formula; symmetry; system; method; result
RuNb4; No. 2; -; r2SCAN; "unit cell dimension a 2.913 Å; unit cell dimension b 4.497 Å; lattice parameter c 6.930 Å"
AlIrZrMg; No. 216; (110) slab, film thickness 4.5 Å; vdW-DF3-opt1; calculated band gap 0.00 eV
ZnPdMg3; No. 12; (001) slab, film thickness 11.3 Å; PBEsol; E_surf 1.12 J/m2
Al4Au3MgSr2; No. 21; Pb replacing Al (site 1 of 3), substitution level 1/12; PBEsol; DOS within ~0.4 eV of EF 0.479 states/eV per atom